Computed values

Sn-doped rutile TiO$_2$ (5 Sn replacing Ti in 8 formula units), single quasirandom atomic arrangement, relaxed to σ$_{ij}$ = 0 by PBEsol (remark: not checked against measurements) -> energy relative to 0.375 rutile TiO2 + 0.625 rutile SnO2 81.4 meV per formula unit
BN (F-43m), interstitial Fe, charge +2, no free-carrier scattering, 1e20 defects/cm³ by HSE06 (partly with r2SCAN force constants) + T-matrix and Boltzmann transport (remark: the same calculation in r2SCAN missed its lab check on dopants that give free carriers; the defect's scattering is probably a little low; from a small supercell, whose images affect the defect strongly; rough, as a distortion around the defect is nearly unstable) -> lattice thermal conductivity at 300 K (with only the defect's force-constant change, as if it had no mass) 257 W/(m K)
gaseous ZnH(SMe), name: hydrido(methanethiolato)zinc by B2GP-PLYP-D3(BJ)//ωB97X-D3(BJ) (remark: not checked against measurements) -> vertical ionization energy 8.87 eV, adiabatic ionization energy 8.71 eV, adiabatic electron affinity 0.08 eV, anion vertical detachment energy 0.95 eV
calcium fluoride (Fm$\bar{3}$m, no. 225), germanium at the calcium position (Ge$_{Ca}$) by DD-RSH-CAM (remark: the host's gap may be too wide) -> transition level above valence band (-3/-4) 12.01 eV, transition level below conduction band (-3/-4) 1.33 eV
amorphous InGaZnO4 of low density (5.24 g/cm³), Ga atom (bonded to 4 O; 3.84 Å from the defect) at an O vacancy holding one H (charge -1; as H on metal; the missing O was bonded to 2 In and 1 Ga; nearest metals Ga at 1.8 Å, In at 2.2 Å, In at 2.5 Å, Ga at 3.2 Å and In at 3.5 Å) by r²SCAN (remark: not checked against measurements; a learned potential made the glass; metals trap two of the electrons, and in HSE06 such forms are almost never as stable as charge +1; includes a lasting rearrangement of the glass; without the cell's charged background, about 0.2 eV higher per unit of positive charge; with the core hole its sign may differ) -> initial-state Ga 1s binding-energy shift (relative to its element's mean in the defect-free film) 0.23 eV, initial-state Ga 1s binding-energy shift (relative to the same atom without the defect) -0.21 eV
isolated slab of 10 cation layers cut parallel to the (010) plane of β-Ga$_2$O$_3$ (space group C2/m), H$_2$O adsorbed on both surfaces at 4 per 69 Å² each, indexed to lattice parameters 12.2, 3.0 and 5.8 Å by r2SCAN+rVV10 (remark: not checked against measurements) -> mean bond length of O bound to 3 cations (at the surface) 1.90 Å, mean Bader charge of O bound to 3 cations (at the surface) -1.29 e, mean bond length of OH bound to 1 cation (at the surface) 1.84 Å, mean Bader charge of OH bound to 1 cation (at the surface) -0.65 e, mean bond length of OH bound to 2 cations (at the surface) 1.92 Å, mean Bader charge of OH bound to 2 cations (at the surface) -0.65 e
gas-phase reaction Zn(acac)2 → Zn(acac) + acac, acac: acetylacetonato by a collision-limit estimate on r2SCAN-D4//PBE0-D3(BJ) (remark: not checked against measurements) -> log10 of an upper bound on the high-pressure rate constant in s⁻¹ (200 °C) -23.7, log10 of an upper bound on the high-pressure rate constant in s⁻¹ (300 °C) -15.8, log10 of an upper bound on the high-pressure rate constant in s⁻¹ (400 °C) -10.3
silicon-doped P6₃mc GaN with 2.08% substitution on the gallium sublattice (9.2×10²⁰ dopant atoms/cm³), periodic neutral impurities, r2SCAN lattice of the undoped host, spin-orbit coupling neglected by LAK on r2SCAN geometries (remark: the same calculation in HSE06 missed its lab check) -> Fermi level above the valence band edge 3.816 eV, rise of the absorption edge 1.272 eV, optical effective mass of the electrons 0.423 m_e, unscreened plasma energy 1.73 eV
*WCl$_6$ + *SiCl$_3$ → *WCl$_5$ + *SiCl$_4$ on Si-terminated tetragonal-phase WSi$_2$(112) by RPBE//rev-vdW-DF2 (remark: a lower path, on which other bonds change too, may exist; a much lower path may exist; DFT didn't follow the whole path; further bonds break past the saddle) -> activation barrier from the separately adsorbed reactants 3.33 eV
hafnium silicate (I4$_1$/amd, no. 141), ruthenium interstitial (Ru$_{i}$), Δμ$_i$ = 0 for all elements, relative to the elemental phases by HSE06 (remark: a lower state may be missing; a hybrid suits this metal reservoir poorly; not checked against measurements) -> formation energy with Fermi level in mid gap 5.36 eV, most stable charge with Fermi level in mid gap 2 e, formation energy with Fermi level at valence band top (charge +4) -3.99 eV, formation energy with Fermi level at valence band top (charge +3) -3.54 eV, formation energy with Fermi level at valence band top (charge +2) -1.85 eV, formation energy with Fermi level at valence band top (charge +1) 2.13 eV
Ta (Im-3m), in tension along [110], other stresses relaxed by r²SCAN (remark: this method missed its lab check; in r2SCAN an instability sets in before the peak) -> ideal tensile strength (first peak of the true stress) 35.6 GPa, ratio of the ideal strength to the Young's modulus 0.197
MgCu2-type SrAl2 (Fd-3m), r2SCAN structure by PBEsol -> product ρλ of resistivity and mean free path (constant mean free path) 12.9 ×10⁻¹⁶ Ω m²
elementary step SiHCl* + * → SiCl* + H* on Ni(111) by r2SCAN+rVV10//rev-vdW-DF2 (remark: the same calculation in rev-vdW-DF2 missed its lab check; the saddle is mainly another motion than the bond's breaking) -> activation barrier from the adsorbed reactant 0.14 eV
gas-phase reaction e + SiHFCl$_2$ → SiHCl$_2$ + F⁺ + 2e by CCSD(T)//ωB97X-D3(BJ) (remark: not checked against measurements) -> thermochemical threshold energy at 0 K 24.02 eV
monoclinic β-Ga$_2$O$_3$ (C2/m) with 4.17% of the Ga atoms replaced by Ta (1.6×10²¹ cm⁻³), neutral dopant in a periodic supercell, site coordinated by 6 O, undoped r2SCAN lattice parameters, without SOC by r²SCAN (remark: not checked against measurements) -> shift on doping of the lowest level into which the conduction band edge splits (majority spin) -0.016 eV, spectral weight of the lowest level into which the conduction band edge splits (majority spin) 90 %, shift on doping of the second-lowest level into which the conduction band edge splits (majority spin) 0.425 eV, spectral weight of the second-lowest level into which the conduction band edge splits (majority spin) 8 %
clean Mo(110) surface, reaction [C2H5O]* + Hf(NMe2)4 → NMe2* + [C2H5O]Hf(NMe2)3 (Hf(NMe2)4 = tetrakis(dimethylamido)hafnium) at a full inhibitor layer of ethanol (bound by EtOH → C2H5O* + ½ H2; 5.9 per nm²), 1.54 nm² surface unit cell, gas-phase pressure of 10 Pa by transition-state theory on rev-vdW-DF2//r2SCAN+rVV10 (remark: not checked against measurements; an unconfirmed saddle; with estimated vibrations) -> log10 of the rate constant of the reaction from the adsorbed state in s⁻¹ (250 °C) -13.7
HfN(100) slab with Hf/N termination carrying adsorbed Hf(N(CH$_3$)$_2$)(NH$_2$) by rev-vdW-DF2 (remark: this method missed its lab check; the program warned about an electronic state) -> formation energy (against Hf(s), CH4(g), NH3(g) and H2(g)) -0.57 eV
Si(111) with one Cl on every top Si atom after Cl→F exchange of 0.9 per nm², reaction Cl(surface) + HF(g) → F(surface) + HCl(g), A = 1.15 nm² per surface cell by HSE06//r2SCAN+rVV10 (remark: r2SCAN+rVV10 missed its lab check on metals) -> mean reaction energy (from zero up to this coverage) -0.24 eV
the gas-phase dissociative electron attachment e⁻ + Ge(OH)(OtBu) → Ge(OtBu) + OH⁻ by r2SCAN-D4//ωB97X-D3(BJ) (remark: not checked against measurements) -> thermochemical threshold energy at 0 K 2.81 eV
reaction AlH(Me-amd)* → Al(Me-amd)* + H* on Rh(111), Me-amd: N,N'-dimethylacetamidinate by rev-vdW-DF2 (remark: this method puts whole depositions too far uphill) -> reaction energy (each species adsorbed separately) -0.01 eV
wurtzite ZnO doped with 4.17% Mg on the cation sites, fully relaxed Zn$_{46}$Mg$_2$O$_{48}$ supercell, one special quasi-random structure by r2SCAN+rVV10 (remark: the same calculation in HSE06 missed its lab check) -> computed band gap (counting any defect levels) 1.3 eV
F-covered Cu(111) at a coverage of 13.7 F atoms/nm², starting from the clean surface, A = 0.66 nm² per surface cell by r2SCAN+rVV10 (remark: a rebuilt layer, which a real surface needn't reach) -> number of broken back bonds in the cell 15
B2 NiAl (Pm-3m) by PBEsol (remark: not checked against measurements) -> product ρλ of resistivity and mean free path (constant mean free path) 7.25 ×10⁻¹⁶ Ω m²
gaseous MoCl2(OH), name: dichloro(hydroxo)molybdenum by ωB97X-D3(BJ) -> Mo-Cl distance (center to ligand) 2.260 Å, Mo-O distance 1.859 Å, Cl-Mo-Cl angle 121 degrees, Cl-Mo-O angle 119 degrees
Si$_{0.5}$Ge$_{0.5}$(100) (2×1) reconstruction with one H on each atom of the dimers, etch step (*Si)2(*SiH)GeH + F2(g) → (*Si)(*SiH)GeHF + *SiF (F2 breaking the Ge-Si back bond), Ge site, starting bonds (Å): H 1.54, Si 2.40, Si 2.41, Si 2.44, cell 1.22 nm² by r2SCAN+rVV10 (remark: one random arrangement of the alloy) -> zero-point correction to the reaction energy (from the separated reactants to the product) 0.06 eV
gas-phase addition reaction of MoO$_2$F$_2$ with CH$_4$ giving Mo(CH$_3$O)(OH)F$_2$ by ωB97M-V//ωB97X-D3(BJ) (remark: not checked against measurements) -> reaction enthalpy at 298 K 125.5 kJ/mol, Gibbs energy of reaction at 100 °C and 1 bar 161.3 kJ/mol, Gibbs energy of reaction at 200 °C and 1 bar 171.6 kJ/mol, Gibbs energy of reaction at 300 °C and 1 bar 181.9 kJ/mol, Gibbs energy of reaction at 400 °C and 1 bar 192.1 kJ/mol
reaction Al(CH3CH(CH2)CH3)3Cl* + Ti(N(CH3)2)2Cl* → Ti(CH3CH(CH2)CH3)(N(CH3)2)2Cl* + Al(CH3CH(CH2)CH3)2Cl* on Al-terminated Al3Ti(110) by optB88-vdW//rev-vdW-DF2 (remark: this method puts whole depositions too far uphill) -> reaction energy (each species adsorbed separately) 0.24 eV
gallium arsenide (F$\bar{4}$3m, no. 216), ordered alloy with Al on 1 of 4 Ga sites, Ga$_3$AlAs$_4$ (P$\bar{4}$3m), uncharged cell, pure shear stress on (111) along [11$\bar{2}$], other stresses zero by r²SCAN -> distance between the Ga-As neighbours that the load stretches most (at 0% shear strain) 2.457 Å, distance between the Ga-As neighbours that the load stretches most (at 1.4% shear strain) 2.457 Å, distance between the Ga-As neighbours that the load stretches most (at 3.5% shear strain) 2.459 Å, distance between the Ga-As neighbours that the load stretches most (at 7% shear strain) 2.463 Å, distance between the Ga-As neighbours that the load stretches most (at 10.5% shear strain) 2.468 Å, distance between the Ga-As neighbours that the load stretches most (at 14% shear strain) 2.477 Å
gaseous MoO2(NEtMe), name: (ethylmethylamido)dioxomolybdenum by binary-encounter-Bethe (BEB) theory on Hartree-Fock orbitals with an ωB97M-V threshold (remark: not checked against measurements; Hartree-Fock's electronic state may differ from DFT's) -> electron-impact ionization rate coefficient (Maxwellian electrons, kT = 2 eV) 2.8e-16 m³/s, electron-impact ionization rate coefficient (Maxwellian electrons, kT = 3 eV) 2.3e-15 m³/s, electron-impact ionization rate coefficient (Maxwellian electrons, kT = 5 eV) 1.6e-14 m³/s, electron-impact ionization rate coefficient (Maxwellian electrons, kT = 10 eV) 9.5e-14 m³/s
clean W(110) surface, Mo(CO)6 adsorbed on a full inhibitor layer of trichloro(propyl)silane (bound by Si(nPr)Cl3 → SiC3H7* + 3 Cl*; 1.3 per nm²), slab cell with a surface area of 1.48 nm² by r2SCAN+rVV10 (remark: not checked against measurements; the adsorbed molecule has taken so much charge that it has all but reacted; the inhibitors move aside, over an unknown barrier) -> molecular adsorption energy (negative if bound) -3.51 eV
an N dangling bond (backed by two Si) near the interface of nitrided SiO2 on Si0.75Ge0.25(110) strained to Si, 0.3 Å into the amorphous SiO2 from interface 2, total charge 0, reaction: N• + H2 → N-H + H by HISS + transition-state theory with a kT/h prefactor (remark: one path at one site in one model; the released atom ends up bonded, not free; the reactants have a lower arrangement; not checked against measurements) -> log10 of the zero-point-corrected forward rate per second (at 125 °C) 7.4, log10 of the zero-point-corrected forward rate per second (at 400 °C) 9.9
methylated a-SiO$_2$ slab modeling SiOCH, bearing 2.8 Si-CH$_3$ groups and 1.4 OH groups per nm², reaction Ru(tmm)(CO)3 → Ru(tmm)(CO)2* + CO (Ru(tmm)(CO)3 = tricarbonyl(trimethylenemethane)ruthenium) at a full inhibitor layer of HCOOH (bound by HCOOH + OH* → CHO2* + H2O; 1.4 per nm²), less one molecule per cell,, slab cell with a surface area of 1.45 nm² by r2SCAN+rVV10 (remark: an unconfirmed saddle; one patch of a glass that a learned potential made; the slab may have a lower form) -> Bader charge of the reacting O atom at the transition state -1.67 e, Bader charge of the reacting Ru atom at the transition state 0.87 e, Bader charge of the reacting C atom at the transition state 1.14 e